{"formula": "amorphous Ga-Zn oxide (Ga:Zn = 2:1)", "case": "Ga atom (bonded to 4 O and 1 H; to 4 O without the defect; 1.78 Å from the defect) at an O vacancy holding two H (charge +2; as one H on metal and a hydroxyl; the missing O was bonded to 3 Ga; nearest metals Ga at 1.6 Å, Ga at 2.0 Å, Ga at 2.7 Å, Ga at 3.4 Å and Ga at 3.4 Å)", "xc": "r2SCAN meta-GGA", "remark": "not checked against measurements; a learned potential made the glass; includes a lasting rearrangement of the glass; without the cell's charged background, about 0.2 eV higher per unit of positive charge; with the core hole its sign may differ", "initial-state Ga 1s core-level binding energy shift relative to the Ga average in the defect-free film [eV]": 0.53, "initial-state Ga 1s core-level shift (CLS) from the same atom's binding energy in the pristine structure [eV]": 0.26}